At the r2SCAN+SOC level, the neutral carbon vacancy (site 3 of 3) in trigonal NbTa2C3 (P-3m1) (supercell of 48 atoms) shows a density of states within about 0.4 eV of the Fermi level of 0.326 states/eV per atom.
At the r2SCAN meta-GGA level, a neutral P-on-Mo antisite in VMoP2 (P-3m1) (36-atom cell) shows a density of states within about 0.4 eV of the Fermi level of 0.480 states/eV per atom.
At the DFT (PBEsol) level, a niobium-for-titanium substitution in L12 Rh3Ti (1 of 8 replaced) shows a density of states within about 0.4 eV of the Fermi level of 0.840 states/eV per atom.
At the r2SCAN+SOC level, hexagonal ZnAuTi4C2 (P-6m2) shows a density of states within about 0.4 eV of the Fermi level of 0.629 states/eV per atom.
According to SOGGA, N substituting for O in anti-CdI2-type Ti2O (P-3m1) (11.1% N) (remark: doubtful: the average over energy may be far from the value at the Fermi level itself, and can even change the other way) has a density of states within about 0.4 eV of the Fermi level of 0.458 states/eV per atom.
At the rev-vdW-DF2 level, Zn substituting for Pd in PdNi3GeSi (P3m1) (1 in 6) shows a density of states within about 0.4 eV of the Fermi level of 0.486 states/eV per atom.
At the DFT (PBEsol) level, a cadmium-for-magnesium substitution in cubic CuNiYMg (F-43m) (1 of 8 replaced) shows a density of states within about 0.4 eV of the Fermi level of 0.663 states/eV per atom.
At the DFT (PBEsol) level, tetragonal MoHfSb (I4/mmm) shows a density of states within about 0.4 eV of the Fermi level of 0.401 states/eV per atom.
According to GAM, Ti3VC3N (Cm) has a density of states within about 0.4 eV of the Fermi level of 0.353 states/eV per atom.
At the r2SCAN meta-GGA level, a silicon-for-carbon substitution (next to 3 Mo and 3 Ti) in trigonal Mo3TiC2N2 (P3m1) (1 of 8 replaced) shows a density of states within about 0.4 eV of the Fermi level of 0.347 states/eV per atom, a spin polarisation near the Fermi level of -12.14 %, a net spin moment of the cell of 3.305 μB and a largest spin moment on one atom of 0.498 μB.
At the r2SCAN+rVV10 level, a sulfur-for-selenium substitution (site 2 of 3) in monoclinic NiPd3Se8 (C2/m) (1 of 24 replaced) shows a density of states within about 0.4 eV of the Fermi level of 0.385 states/eV per atom.
According to DFT (PBEsol), a gallium-for-silicon substitution in tetragonal AlMn2Si (P4/mmm) (1 of 8 replaced) has a density of states within about 0.4 eV of the Fermi level of 0.898 states/eV per atom, a spin polarisation near the Fermi level of -61.80 %, a net spin moment of the cell of 21.11 μB and a largest spin moment on one atom of 1.378 μB.
According to rMS-RPBEl, a zinc-for-titanium substitution (6-fold site) in hexagonal Ti3C2Si (P63/mmc) (1 of 24 replaced) has a density of states within about 0.4 eV of the Fermi level of 0.283 states/eV per atom.
At the DFT-LDA level, tetragonal Co3Ta (I4/mmm) shows a density of states within about 0.4 eV of the Fermi level of 1.315 states/eV per atom.
According to BEEF-vdW, an iodine-for-tellurium substitution (site 1 of 3) in trigonal Pt2TiSe3Te3 (P3m1) (1 of 12 replaced) has a density of states within about 0.4 eV of the Fermi level of 0.489 states/eV per atom, a spin polarisation near the Fermi level of 28.85 % and a net spin moment of the cell of 1.546 μB.
According to r2SCAN meta-GGA, neutral rhodium on the calcium site in tetragonal AlRh3Ca2Si4 (P-4m2) (supercell of 30 atoms) has a density of states within about 0.4 eV of the Fermi level of 0.438 states/eV per atom.